formula & symmetry & functional & result \\
\hline
Hf4InC3 & P63/mmc & r²SCAN & states at Fermi level with spin-orbit coupling 0.19 per eV per atom \\
Tl3Co2Br8 & P-1 & r2SCAN+U+rVV10 & states at Fermi level with spin-orbit coupling 0.39 per eV per atom \\
tetragonal ordered Hf0.5Zr2.5Ru2 & P4/mmm & r²SCAN & states at Fermi level with spin-orbit coupling 0.44 per eV per atom; cohesive energy with spin-orbit coupling 6.40 eV/atom \\
tetragonal Hf3MoRu2 & P4/mmm & r²SCAN & states at Fermi level with spin-orbit coupling 0.64 per eV per atom \\
monoclinic Ti11Co4Pt9 & P2/m & r²SCAN & states at Fermi level with spin-orbit coupling 0.58 per eV per atom; cohesive energy with spin-orbit coupling 5.63 eV/atom \\
tetragonal Nb2Co2Pt & P4/mbm & r²SCAN & states at Fermi level with spin-orbit coupling 0.46 per eV per atom; cohesive energy with spin-orbit coupling 5.73 eV/atom \\
cubic IrPtZnGa & F-43m & r²SCAN & states at Fermi level with spin-orbit coupling 0.43 per eV per atom \\
tetragonal Sr2NiIr3Sb4 & P-4m2 & r²SCAN & states at Fermi level with spin-orbit coupling 0.53 per eV per atom \\
tetragonal TlPbCu2F8 & I-4 & r²SCAN & states at Fermi level with spin-orbit coupling 0.24 per eV per atom \\
monoclinic Tl2U2TiS6 & C2/m & r2SCAN+rVV10 & states at Fermi level with spin-orbit coupling 0.36 per eV per atom \\
Co2PdTe6 & P-31m & r2SCAN+rVV10 & states at Fermi level with spin-orbit coupling 0.44 per eV per atom \\
tetragonal Ba2Pd4GaSn3 & P-4m2 & r²SCAN & states at Fermi level with spin-orbit coupling 0.64 per eV per atom \\
tetragonal BaAu2GaSn & P4/nmm & r²SCAN & states at Fermi level with spin-orbit coupling 0.45 per eV per atom \\
Ti2MnIr2AuGa2 & Pmm2 & r²SCAN & states at Fermi level with spin-orbit coupling 0.25 per eV per atom \\
La2Ir4InGa3 & P-4m2 & r²SCAN & states at Fermi level with spin-orbit coupling 0.42 per eV per atom \\
orthorhombic RbCoPuS3 & Cmcm & r²SCAN & states at Fermi level with spin-orbit coupling 0.17 per eV per atom \\